Computed values

At the HSE06 hybrid DFT level, LiTaO2 in P63/mmc shows a computed min. direct gap of 2.84 eV and a computed band gap in the presence of spin-orbit coupling of 2.61 eV.
According to r2SCAN meta-GGA, Pd2ThSe2 in P-3m1 has a computed band gap of 0.26 eV.